Calculated properties

The reaction Si-O + CH3OH → Si-OCH3 + H-O of one molecule with one Si-O bond in Si32P4O74 model of phosphosilicate glass with one phosphorus atom per eight silicon atoms (at one 1.63 Å bond picked for a low transition state and for a low product, with the attacked Si bonded to 4 O, and the leaving O to 2 Si at an angle of 126° to the bond, in the product) was studied in r²SCAN+rVV10 (remark: the glass is a bond-switching model), where its distance between the attacked Si and the leaving O equals 3.26 Å, its Si–O_mol distance at the attacked Si equals 1.63 Å, its separation between the incoming molecule's O and the transferred H equals 1.76 Å and its interatomic distance between the departing O and the migrating H equals 0.98 Å. Within r²SCAN+rVV10, the reaction Si-O + HCl → Si-Cl + H-O of one molecule with one Si-O bond in low-density amorphous SiO2 (at one 1.64 Å Si–O bond picked for a low product, with the attacked Si bonded to 4 O, and the leaving O to 2 Si at 134° to the bond, with the molecule next to it before reaction) (remark: the glass is a bond-switching model) is found to have a distance between the attacked Si and the leaving O of 1.65 Å, a Si–Cl_mol distance at the attacked Si of 4.65 Å, a separation between the incoming molecule's Cl and the transferred H of 1.28 Å and an interatomic distance between the departing O and the migrating H of 2.25 Å.